| Formula | Case | Functional | Remark | Result |
|---|---|---|---|---|
| amorphous Al2O3 with 7.2 F per nm², with adsorbed BCl3 | molecularly adsorbed at 0.90 per nm² | r²SCAN+rVV10 | partly dissociated, with a bond stretched by over 18%; one small patch, and a learned potential made the glass; the surface is metastable, as it has a lower form; at best metastable, as a reacted form is lower in r2SCAN+rVV10; a bond of the surface opens | Bader net charge on the adsorbed molecule or its fragments 0.00 e; shift in the local vacuum level above the surface upon adsorption 0.16 eV |
| O adatom on Mo(110) precovered with 8.9 C atoms per nm² | 1.12 nm² surface supercell | rev-vdW-DF2 | the surface itself rearranges; the layer has a lower arrangement that the search missed; may include a further rebuilding of the surface | net adsorbate charge (Bader partitioning of the electron density) -1.08 e; ΔΦ_ads 0.04 eV; highest-frequency harmonic mode of the adsorbate 505 cm-1 |
| Ta(NMe2)5 adsorbed on bare rutile TiO2(110) | molecularly adsorbed at 0.87 per nm² | r²SCAN+rVV10 | the gap nearly closes, so it's sensitive to the cell and method | Bader net charge on the adsorbed molecule or its fragments 0.13 e; shift in the local vacuum level above the surface upon adsorption -1.02 eV |
| NH2NH adsorbed on Rh(111) precovered with 9.9 F per nm² | 1.01 nm² cell | rev-vdW-DF2 | - | net adsorbate charge (Bader partitioning of the electron density) 0.17 e; ΔΦ_ads -0.89 eV; highest-frequency harmonic mode of the adsorbate 3169 cm-1 |
| CO2 on chlorinated m-HfO2(-111) with 2.3 on-top and 6.9 bridge-bonded Cl per nm² | molecularly adsorbed at 0.76 per nm² | r²SCAN+rVV10 | - | Bader net charge on the adsorbed molecule or its fragments -0.01 e; shift in the local vacuum level above the surface upon adsorption -0.01 eV |
| HCOOH adsorbed on the Ru(0001) surface with 1.9 preadsorbed EtCp ligands per nm² | 1.59 nm² surface supercell | rev-vdW-DF2 | - | net adsorbate charge (Bader partitioning of the electron density) -0.15 e; ΔΦ_ads -0.23 eV; highest-frequency harmonic mode of the adsorbate 2959 cm-1 |
| SiH4 on alpha-cristobalite SiO2(101) bearing 4.9 surface OCH3 groups per nm² | molecularly adsorbed at 0.61 per nm² | r²SCAN+rVV10 | - | Bader net charge on the adsorbed molecule or its fragments 0.01 e; shift in the local vacuum level above the surface upon adsorption 0.17 eV |
| H2 adsorbed on the Cl-precovered (8.5 nm⁻²), Al/Ni-terminated NiAl(110) surface | 0.94 nm² surface supercell | rev-vdW-DF2 | - | net adsorbate charge (Bader partitioning of the electron density) 0.00 e; ΔΦ_ads -0.01 eV; highest-frequency harmonic mode of the adsorbate 4288 cm-1 |